Calculated properties

According to rev-vdW-DF2, SiH2Cl adsorbed on Ru/Si-terminated CsCl-type RuSi(110) precovered with 12.3 O per nm² (0.97 nm² cell) (remark: the surface itself rearranges; the layer rearranges into a lower form than its reference; the search may have missed a lower arrangement of the layer; may include a further rebuilding of the surface) has a nearest-neighbour Si_ads–Ru_surf distance of 2.50 Å, a shortest Si(adsorbate)–Si(surface) bond length of 2.92 Å, a max. Si-H bond length (adsorbate) of 1.50 Å and a d_Si–Cl of the adsorbed species of 2.08 Å.